Computed values

With r2SCAN+rVV10//rev-vdW-DF2, we obtain for MoOBr₂(a) → MoOBr(a) + Br(a) on the Mo(110) facet (remark: the same calculation in rev-vdW-DF2 missed its lab check) an intrinsic activation energy of the surface step, from the adsorbed reactant of 0.18 eV.
With rev-vdW-DF2, we obtain for scission of surface-bound CH₃C(C)C into surface-bound CH₃CC and a carbon adatom on Rh(111) (remark: this method missed its lab check) an intrinsic activation energy of the surface step, from the adsorbed reactant of 1.07 eV.
With RPBE//rev-vdW-DF2, we obtain for CH₂CHC(a) → CHCHC(a) + H(a) on the Si-terminated (110) face of Mo₃Si an intrinsic activation energy of the surface step, from the adsorbed reactant of 0.90 eV.
Calculations on IrCl(CO)(ads) → IrCl(ads) + CO(ads) on mixed-terminated (Al/Ir) IrAl(110) with RPBE//rev-vdW-DF2 yield an intrinsic activation energy of the surface step, from the adsorbed reactant of 1.13 eV.
With r2SCAN+rVV10//rev-vdW-DF2, we obtain for the reaction Ta((CH3)3CN)(NH)* → Ta((CH3)3CN)N* + H* on N-terminated ε-TaN(10-11) (remark: the same calculation in rev-vdW-DF2 missed its lab check) an intrinsic activation energy of the surface step, from the adsorbed reactant of 0.99 eV.
With r2SCAN+rVV10//rev-vdW-DF2, we obtain for the reaction RhCl(CO)2* → RhCl(CO)* + CO* on Si-terminated MnP-type RhSi(011) (axes b < a < c) (remark: the same calculation in rev-vdW-DF2 missed its lab check; it probably has a faster way to split; DFT didn't follow the whole path) an intrinsic activation energy of the surface step, from the adsorbed reactant of 0.55 eV and a TS energy vs. gas-phase reactant of -3.28 eV.
Calculations on CH₂C(CH₂)OH(a) → CH₂C(CH₂)O(a) + H(a) on the Ir(111) facet with rev-vdW-DF2 (remark: this method missed its lab check) yield an intrinsic activation energy of the surface step, from the adsorbed reactant of 0.41 eV.
With r2SCAN+rVV10//rev-vdW-DF2, we obtain for the reaction SiCl(CH3)3* → Si(CH3)3* + Cl* on W(110) (remark: the same calculation in rev-vdW-DF2 missed its lab check) an intrinsic activation energy of the surface step, from the adsorbed reactant of 0.44 eV and a TS energy vs. gas-phase reactant of -0.35 eV.
With optB88-vdW//rev-vdW-DF2, we obtain for CH₃CC(a) → CH₂CC(a) + H(a) on the Si-terminated (112) face of the tetragonal polymorph of MoSi₂ (remark: the same calculation in rev-vdW-DF2 missed its lab check; the surface itself rearranges) an intrinsic activation energy of the surface step, from the adsorbed reactant of 1.71 eV.
With RPBE//rev-vdW-DF2, we obtain for CH₃OH(a) → CH₂OH(a) + H(a) on the Si-terminated (101̄2) face of NbSi₂ an intrinsic activation energy of the surface step, from the adsorbed reactant of 1.31 eV and a TS energy vs. gas-phase reactant of 1.23 eV.
With optB88-vdW//rev-vdW-DF2, we obtain for the reaction Ta(cyclo[CCHCHCHCH])(CO)4* → Ta(CO)4* + cyclo[CCHCHCHCH]* on Si-terminated TaSi2(10-12) (remark: the same calculation in rev-vdW-DF2 missed its lab check; the surface itself rearranges; the barrier may be far too high, as the path may not begin at the reactant's lowest pose) an intrinsic activation energy of the surface step, from the adsorbed reactant of 1.00 eV.
Calculations on the reaction N2* → 2 N* on Si-terminated C54-TiSi2(111) with optB88-vdW//rev-vdW-DF2 (remark: the same calculation in rev-vdW-DF2 missed its lab check) yield an intrinsic activation energy of the surface step, from the adsorbed reactant of 0.76 eV and a TS energy vs. gas-phase reactant of 0.40 eV.
With r2SCAN+rVV10//rev-vdW-DF2, we obtain for the formation of Mo(NH₂)* and I* from Mo(NH₂)I* on the Mo/N-terminated β-Mo₂N(001) slab (remark: the same calculation in rev-vdW-DF2 missed its lab check; the program warned about an electronic state) an intrinsic activation energy of the surface step, from the adsorbed reactant of 0.31 eV.
With rev-vdW-DF2, we obtain for the reaction AlHCl2* → AlCl2* + H* on Al/Co-terminated CoAl(110) (remark: this method missed its lab check) an intrinsic activation energy of the surface step, from the adsorbed reactant of 0.02 eV and a TS energy vs. gas-phase reactant of -2.72 eV.
With RPBE//rev-vdW-DF2, we obtain for the reaction SiN(C(CH3)(NCH(CH3)2))(CH(CH3)2)* → iPr-amd* + Si* on Cu(111) (iPr-amd: N,N'-diisopropylacetamidinate) an intrinsic activation energy of the surface step, from the adsorbed reactant of 1.40 eV.
Calculations on CHCNH₂* → CCNH₂* + H* on Ni/Si-terminated NiSi(111) with r2SCAN+rVV10//rev-vdW-DF2 (remark: the same calculation in rev-vdW-DF2 missed its lab check) yield an intrinsic activation energy of the surface step, from the adsorbed reactant of 1.85 eV and a TS energy vs. gas-phase reactant of -1.72 eV.
Calculations on the reaction Ti(CH3CH(CH3)O)3N* → Ti(CH3CH(CH3)O)3* + N* on N/Ti-terminated TiN(100) with optB88-vdW//rev-vdW-DF2 (remark: the same calculation in rev-vdW-DF2 missed its lab check; the saddle has no imaginary mode on a rigid slab) yield an intrinsic activation energy of the surface step, from the adsorbed reactant of 2.53 eV.
With r2SCAN+rVV10//rev-vdW-DF2, we obtain for the reaction CHCHCHCHC* → CCHCHCHC* + H* on Co(0001) (remark: the same calculation in rev-vdW-DF2 missed its lab check) an intrinsic activation energy of the surface step, from the adsorbed reactant of 0.42 eV.
With optB88-vdW//rev-vdW-DF2, we obtain for C–C bond cleavage in star-shaped C4* to give CCC* + C* on the Al-terminated Al₃Ti(110) surface (star-C4: three bare carbon atoms around a fourth) (remark: the same calculation in rev-vdW-DF2 missed its lab check) an intrinsic activation energy of the surface step, from the adsorbed reactant of 0.97 eV.
With RPBE//rev-vdW-DF2, we obtain for the reaction SiBrCl3* → SiBrCl2* + Cl* on Si-terminated Mo5Si3(110) (remark: the reactant is unbound in this method, so this means little) an intrinsic activation energy of the surface step, from the adsorbed reactant of 0.81 eV.
Calculations on CH₃C(CH₃)NCCHN* → CH₃C(CH₂)NCCHN* + H* on Co/Si-terminated CoSi(100) with optB88-vdW//rev-vdW-DF2 (remark: the same calculation in rev-vdW-DF2 missed its lab check) yield an intrinsic activation energy of the surface step, from the adsorbed reactant of 0.64 eV.
With rev-vdW-DF2, we obtain for SiHCl₃* → SiCl₃* + H* on Si-terminated HfSi(210) (b < c < a) (remark: this method missed its lab check; it probably has a faster way to split) an intrinsic activation energy of the surface step, from the adsorbed reactant of 0.01 eV and a TS energy vs. gas-phase reactant of -1.71 eV.
With optB88-vdW//rev-vdW-DF2, we obtain for CH₂OH* → CHOH* + H* on Ru/Si-terminated RuSi(110) with the CsCl structure (remark: the same calculation in rev-vdW-DF2 missed its lab check) an intrinsic activation energy of the surface step, from the adsorbed reactant of 0.72 eV.
With r2SCAN+rVV10//rev-vdW-DF2, we obtain for the reaction Al(C2H5)2(dmap)* → Al(C2H5)2* + dmap* on Al/Ni-terminated NiAl(110) (dmap: 1-dimethylamino-2-propoxide) (remark: the same calculation in rev-vdW-DF2 missed its lab check) an intrinsic activation energy of the surface step, from the adsorbed reactant of 0.90 eV and a TS energy vs. gas-phase reactant of -0.96 eV.